| formula | symmetry | theory | net spin moment [μB per atom] |
|---|---|---|---|
| HfCo4B4 | P42/n, no. 86 | r2SCAN meta-GGA | 0.0 |
| K3YPu2O9 | C2, no. 5 | r²SCAN+U | 0.0 |
| In2CrBr8 | C2/m | r²SCAN+U+rVV10 | 0.0 |
| Gd2UO6 | Immm, no. 71 | r2SCAN meta-GGA | 0.0 |
| CrTiSnO6 | P42nm, no. 102 | r²SCAN+U | 0.2 |
| LiAgNpCl6 | P-31c, no. 163 | r²SCAN+U | 0.3 |
| La5Mg4In4 | I4/m, no. 87 | r2SCAN meta-GGA | 0.2 |
| ScNpBr6 | C2/m | r²SCAN+rVV10 | 0.5 |
| WCr3Ni12 | P4/mmm | r2SCAN meta-GGA | 0.5 |
| CsPuSF2 | Cmcm, no. 63 | r2SCAN meta-GGA | 1.0 |
| Fr3Cu2Cl8 | C2/m, no. 12 | r²SCAN+rVV10 | 0.0 |
| Sr6InAl2 | Immm, no. 71 | r2SCAN meta-GGA | 0.1 |
| Li3YU2Te6 | C2/m | r²SCAN+rVV10 | 0.0 |
| Li2CrV3O8 | C2/c, no. 15 | r²SCAN+U | 0.1 |
| NiPt6Ag | P4/mmm | r2SCAN meta-GGA | 0.0 |
| Eu3Mg5Si5 | Pnma | r2SCAN meta-GGA | 1.6 |